{"formula": "Mg2PtO4", "sg": "Imma", "case": "plane: (1 0 0), donors: 5, acceptors: 5, bias: 0.3", "xc": "Kwant, on bands from r²SCAN with spin-orbit coupling", "tunnelling current density under 0.3 V reverse bias [log₁₀ of A/cm²]": -3}
{"formula": "PtIn6Ge2O9", "sg": "Fm-3m", "xc": "Kwant, on bands from HSE06 with spin-orbit coupling", "tunnelling current density under 0.3 V reverse bias [log₁₀ of A/cm²]": -3.6}
{"formula": "Ca2ZnN2", "sg": "I4/mmm", "xc": "Kwant, on bands from HSE06 with spin-orbit coupling", "remark": "or less, for an indirect gap, without phonons", "tunnelling current density under 0.3 V reverse bias [log₁₀ of A/cm²]": -6}
{"formula": "ilmenite-type CdTiO₃", "xc": "Kwant, on bands from HSE06 with spin-orbit coupling", "remark": "or less, for an indirect gap, without phonons", "tunnelling current density under 0.3 V reverse bias [log₁₀ of A/cm²]": -6}
{"formula": "monoclinic CuCdGaS₃", "sg": "Cc, monoclinic", "case": "donors: 5, acceptors: 5, bias: 0.3", "xc": "Kwant, on bands from HSE06 with spin-orbit coupling", "tunnelling current density under 0.3 V reverse bias [log₁₀ of A/cm²]": 2.48, "tunnelling resistance at zero bias [log₁₀ of Ω cm²]": -1.7, "peak tunnelling current density under forward bias [log₁₀ of A/cm²]": -0.1}
{"formula": "monoclinic BiSb₃S₆", "sg": "P2₁/m, monoclinic", "xc": "Kwant, on bands from HSE06 with spin-orbit coupling", "remark": "or less", "tunnelling current density under 0.3 V reverse bias [log₁₀ of A/cm²]": -6}
{"formula": "ilmenite-type NaBiO₃", "case": "donors: 10, acceptors: 10, bias: 0.3", "xc": "Kwant, on bands from r²SCAN with spin-orbit coupling", "remark": "for an indirect gap, without phonons", "tunnelling current density under 0.3 V reverse bias [log₁₀ of A/cm²]": -0.7}